Simulation summary

formula; system; method; remark; oxygen-17 quadrupolar coupling C_Q [MHz]; quadrupole asymmetry parameter η
amorphous-phase InGaZnO₄; O atom (bonded to 2 In, 1 Ga and 1 Zn at 1.89 to 2.25 Å), defect-free, melt-quenched sample 4; r²SCAN; "such values missed their lab check; a learned potential made the glass"; 2.59; 0.85